Calculated properties

Task: estimate the PET-OMAD-S+D3(BJ) (machine-learned potential) result for Rb2NaIrCl6 (space group P-3m1).
Answer: mean atomic volume 25.4 Å3/atom